DFT results

r2SCAN ΔSCF on r2SCAN+rVV10 geometries gives a surface Ag atom (bonded to 9 Ag, and to Zn of the adsorbate; level with the adsorbate-free surface's top heavy atom; one of 3 alike) beside the adsorbed product of the step ZnEt2 → ZnEt* + Et* on bare Ag(111) surface (0.87 nm⁻² coverage) (remark: its lab check passed, but had no case like this; the product may have lower forms) a core-level Ag 3d5/2 binding energy (from the Fermi level, calibrated to one measured line) of 368.29 eV, a core-level Ag 3d5/2 binding-energy shift (relative to the substrate's own line) of -0.02 eV, an initial-state part of the Ag 3d5/2 shift (relative to the substrate's own line) of -0.02 eV and a final-state (screening) part of the Ag 3d5/2 shift (relative to the substrate's own line) of 0.00 eV.